Simulation summary

crystal; space group; case; method; surface energy [J/m2]
IrIn(010) slab; C2/m; 4.4 Å film; DFT (PBEsol); 1.30
Cu2SnP2(10-11) slab; P-3m1; 11.8 Å film; DFT (PBEsol); 0.59